{"formula": "orthorhombic silver sulfate (011) deposited on orthorhombic strontium hafnate (001)", "xc": "r2SCAN+rVV10 with HSE06 band edges", "valence offset (film less substrate) [eV]": -0.23, "conduction offset (film less substrate) [eV]": -2.81}